First-principles data

Q: What does DFT-PBEsol give for AlNb6Sn (Pm-3)?
A: The theoretical density is 8.29 g/cm³, the energy relative to competing phases is 23 meV atom⁻¹ and the density of states at the Fermi energy is 1.58 per eV per atom.

Task: estimate the a learned potential, harmonic, on a structure that the potential relaxed and DFT didn't result for Li4N2O (Immm).
Answer: MLIP-predicted lowest ω_opt(Γ) (< 0 if imaginary) -135 cm-1, highest zone-centre mode wavenumber from an ML force field neglecting LO/TO splitting 1428 cm-1, lowest phonon frequency at cell-doubling wavevectors from a machine-learning potential (negative if imaginary) -134 cm-1, wavenumber of the largest imaginary mode from a machine-learned force field (written as negative, 0 if absent) -135 cm-1 and maximum phonon frequency (machine-learning potential) 1428 cm-1

Task: estimate the r2SCAN, for the best-conducting or the mean polarisation result for N2NaW (P6_3/mmc).
Answer: lowest plasmon excitation energy (polarization-averaged or polarized along the best-conducting direction) 1.26 eV

Q: What does DFT-r2SCAN give for B2 InPd?
A: The imaginary part of the interband dielectric function averaged over 800–2500 nm is 1.8, the spectrally averaged (700–1350 nm) volume-normalised absorption of a small nanosphere in water is 3.7 μm² per μm³ and the spectrally averaged (400–700 nm) volume-normalised absorption of a small nanosphere in water is 29.3 μm² per μm³.